Calculated properties

According to r²SCAN, Cr3MoFe2 [Amm2] (remark: doubtful: the cell and its end members may not have kept one structure) has a ΔE_mix vs. Fmmm Cr2Fe and Fmmm Mo2Fe of -80.11 meV per atom.